{"compound": "Cd5ZnBe2S8", "space_group": "C2, No. 5", "method": "SG4", "effective mass of electrons [m0]": 0.19}
{"compound": "AgC2N3", "space_group": "Pnma, No. 62", "system": "-3% biaxial strain in the (001) plane", "method": "PBEsol", "remark": "doubtful", "effective mass of electrons [m0]": 0.76}
{"compound": "Mg2GeO4", "space_group": "P-3m1, No. 164", "method": "PBEsol", "effective mass of electrons [m0]": 0.37}
{"compound": "C4H9N7", "space_group": "P2_1/m, No. 11", "system": "at 2 GPa", "method": "r2SCAN+D3(BJ)", "remark": "doubtful", "effective mass of electrons [m0]": 2.96}
{"compound": "HgCd2Mg3Se6", "space_group": "P3m1, No. 156", "system": "at 4 GPa", "method": "r2SCAN", "effective mass of electrons [m0]": 0.15}
{"compound": "InLa3Ba3O9", "space_group": "R3, No. 146", "method": "SCAN+rVV10", "effective mass of electrons [m0]": 0.49}
{"compound": "Ag2RaSiS4", "space_group": "I222, No. 23", "system": "+1.2% shear strain between [010] and [001]", "method": "HSE06", "effective mass of electrons [m0]": 0.25}
{"compound": "monoclinic TaBiBa2O6", "method": "HSE06", "effective mass of electrons [m0]": 0.49}
{"compound": "SnS2O8", "space_group": "C2/m, No. 12", "method": "rev-vdW-DF2", "effective mass of electrons [m0]": 0.80}
{"compound": "Bi4PbSrO8", "space_group": "Cm, No. 8", "method": "TASK", "effective mass of electrons [m0]": 0.52}
{"compound": "HgNaSe", "space_group": "C2/m, No. 12", "system": "+2% uniaxial strain along [001], other dimensions held", "method": "r2SCAN", "effective mass of electrons [m0]": 0.37}
{"compound": "GaAgS2", "space_group": "P3m1, No. 156", "system": "+3% uniaxial strain along [11-20], other dimensions held", "method": "GLLB-SC", "remark": "doubtful: the cells may differ in a second way, such as a distortion that only some of them made, so their differences needn't come from the stated change", "effective mass of electrons [m0]": 0.47}
{"compound": "VNbZr2O8F2", "space_group": "Cm, No. 8", "method": "PBEsol", "remark": "doubtful", "effective mass of electrons [m0]": 1.88}
{"compound": "PbCuLa3Se7", "space_group": "P6_3, No. 173", "method": "r2SCAN", "effective mass of electrons [m0]": 0.45}
{"compound": "In2Sc3Ga2N7", "space_group": "I4mm", "method": "r2SCAN", "effective mass of electrons [m0]": 0.32}
{"compound": "GaLiNaSbS4", "space_group": "P2/m, No. 10", "system": "on the lattice of NaLiScSbS4", "method": "HSE06", "remark": "doubtful", "effective mass of electrons [m0]": 0.25}
{"compound": "SiN2", "space_group": "Pa-3, No. 205", "system": "+1.2% uniaxial strain along [001]", "method": "r2SCAN", "effective mass of electrons [m0]": 0.63}
{"compound": "PtZrS4", "space_group": "P2/m, No. 10", "method": "optB88-vdW", "effective mass of electrons [m0]": 0.44}
{"compound": "hcp Ar", "space_group": "P63/mmc", "method": "HSE06+D3", "effective mass of electrons [m0]": 0.60, "experiment": "Ar (solid, Fm-3m): electron mass = 0.5 m_e (from Wannier series of Xe impurity, impurity exciton spectra)"}
{"compound": "AgInSrSSe2", "space_group": "Cmcm, No. 63", "method": "r2SCAN", "effective mass of electrons [m0]": 0.13}
{"compound": "HfIn2MgN4", "space_group": "P2/m, No. 10", "method": "SOGGA", "effective mass of electrons [m0]": 0.27}
{"compound": "OCl2", "space_group": "I4_1/amd, No. 141", "system": "at 0.5 GPa", "method": "HSE06+D3", "effective mass of electrons [m0]": 1.23}
{"compound": "TeO2", "space_group": "Ima2, No. 46", "method": "HSE06+D3", "effective mass of electrons [m0]": 0.53}
{"compound": "NbCrBa2O6", "space_group": "Fm-3m, No. 225", "system": "+1.6% uniaxial strain along [111]", "method": "WC", "remark": "not the ground state", "effective mass of electrons [m0]": 0.56}
{"compound": "AlTlCs2Cl6", "space_group": "Fm-3m, No. 225", "system": "-0.75% biaxial strain in the (111) plane", "method": "TASK", "remark": "doubtful", "effective mass of electrons [m0]": 0.48}
{"compound": "AlScLu2O6", "space_group": "C2/m, No. 12", "system": "+3% uniaxial strain along [010]", "method": "HSE06", "effective mass of electrons [m0]": 0.54}
{"compound": "Mg3Be2Se2Te3", "space_group": "Imm2", "method": "PBEsol", "effective mass of electrons [m0]": 0.52}
{"compound": "CdAu2GeS3Se", "space_group": "Cm, No. 8", "method": "HSEsol", "effective mass of electrons [m0]": 0.24}
{"compound": "GeSn2Zn3O6", "space_group": "P4mm, No. 99", "method": "r2SCAN+rVV10", "effective mass of electrons [m0]": 0.64}
{"compound": "Ni3Ba2O8", "space_group": "C2/m, No. 12", "method": "BEEF-vdW", "effective mass of electrons [m0]": 2.02}
{"compound": "Cd3BeTeS3", "space_group": "Amm2, No. 38", "method": "SCAN", "effective mass of electrons [m0]": 0.17}
{"compound": "Ga6S2OSe6", "space_group": "Imm2, No. 44", "method": "HLE16", "effective mass of electrons [m0]": 0.35}